r2SCAN+rVV10 predicts that a Cl atom (in Cl5Si2; bonded to Si; one of 5 alike) of the adsorbed product of the step Si-H* + Si2Cl6 → Si-Si(SiCl3)Cl2* + HCl (SiCl3 = trichlorosilyl) on Si(100)-(2×1), with one H on each dimer atom (coverage 0.85 per nm²) (remark: the product may have lower forms) has a Cl–Si bond length of 2.03 Å and a vertical distance above the highest heavy atom of the adsorbate-free surface of 5.6 Å.
r2SCAN+rVV10 gives a Cl atom (bonded to Si and Co of the surface) of reacted SiH2Cl2 (split into ClH2Si (on Co and Si) and Cl (on Co and Si)) on clean Si-Co-Si trilayer-terminated CoSi2(111) (coverage = 0.91/nm2) (remark: other products may be lower) a r(Cl_ads–Si_surf) of 2.18 Å, a r(Cl_ads–Co_surf) of 2.36 Å and a vertical distance above the highest heavy atom of the adsorbate-free surface of 1.7 Å.
r2SCAN+rVV10 gives a Cl atom (in CH3Cl2Si; bonded to Si, and to Ru of the surface; one of 2 alike) of reacted SiMeCl3 (split into CH3Cl2Si (on Ru) and Cl (on Ru)) on bare Ru(0001) (coverage 0.99 per nm²) (remark: other products may be lower) a Cl–Si bond length of 2.20 Å, a r(Cl_ads–Ru_surf) of 2.52 Å and a vertical distance above the highest heavy atom of the adsorbate-free surface of 2.5 Å.
r2SCAN+rVV10 gives a Cl atom (in Cl4Si2; bonded to Si, and to Hf of the surface; one of 2 alike) of reacted Si2Cl6 (split into Cl4Si2 (on Hf and O) and 2 × Cl (on Hf)) on clean (-111)-oriented monoclinic HfO2 surface (coverage = 0.76/nm2) (remark: other products may be lower) a Cl–Si bond length of 2.05 Å, a r(Cl_ads–Hf_surf) of 3.11 Å and a vertical distance above the highest heavy atom of the adsorbate-free surface of 1.9 Å.
r2SCAN+rVV10 predicts that a Cl atom (in Cl4Si2; bonded to Si, and to Si of the surface) of reacted Si2Cl6 (split into Cl4Si2 (on Ni and Si) and 2 × Cl (on Si)) on pristine (010) facet of Pnma NiSi (smallest lattice constant b) (coverage = 0.89/nm2) (remark: the thin slab distorts; the surface is metastable, as it has a lower form; other products may be lower) has a Cl–Si bond length of 2.27 Å, a r(Cl_ads–Si_surf) of 2.35 Å and a vertical distance above the highest heavy atom of the adsorbate-free surface of 2.1 Å.
r2SCAN+rVV10 predicts that a Cl atom (bonded to Si; accepting an H bond from O; one of 2 alike) of intact adsorbed Si(nPr)Cl3 on amorphous Al2O3 surface at a coverage of 7.2 OH per nm² (coverage = 0.90/nm2) (remark: one small patch, and a learned potential made the glass; the surface is metastable, as it has a lower form; at best metastable, as a reacted form is lower; a bond of the surface opens) has a Cl–Si bond length of 2.37 Å, a H-to-acceptor distance in the hydrogen bond received from oxygen of 2.21 Å and a vertical distance above the highest heavy atom of the adsorbate-free surface of -0.9 Å.
r2SCAN+rVV10 predicts that a Cl atom (in Cl2HSi; bonded to Si, and to Zr of the surface; one of 2 alike) of reacted SiHCl3 (split into Cl2HSi (on O and Zr) and Cl (on Zr)) on clean (-111)-oriented monoclinic ZrO2 surface (coverage = 0.75/nm2) (remark: other products may be lower) has a Cl–Si bond length of 2.09 Å, a r(Cl_ads–Zr_surf) of 3.01 Å and a vertical distance above the highest heavy atom of the adsorbate-free surface of 2.0 Å.
r2SCAN+rVV10 predicts that a Cl atom (in Cl3H2HfO3Si; bonded to Si; one of 3 alike) of the adsorbed product of the step Hf-O-H* + SiCl4 → Hf-O-SiCl3* + HCl (earlier: HfCl4 binds at O-H and loses Cl as HCl, then H2O replaces the grafted group's Cl with OH, releasing HCl (three times)) on α-cristobalite SiO2(101) surface with 4.9 single silanol groups per nm² (coverage = 0.61/nm2) (remark: the product may have lower forms) has a Cl–Si bond length of 2.04 Å and a vertical distance above the highest heavy atom of the adsorbate-free surface of 1.7 Å.